{"compound": "NaAgAl2Se4", "space_group": "I-4", "method": "MACE-MPA-0+D3(BJ) (machine-learned potential)", "remark": "doubtful: the cell and its end members may not have kept one structure", "mixing energy relative to AgAlSe2 and NaAlSe2 in the I-42d structure [meV per atom]": 10.03}